crystal, system, functional, mean distance from Si to 3 O neighbours (for the defect's Si) [Å]
baddeleyite-type HfO₂, "Cuᵢ-Si_Hf, C1-symmetric defect with net charge 0", RPBE at r2SCAN's lattice, 1.662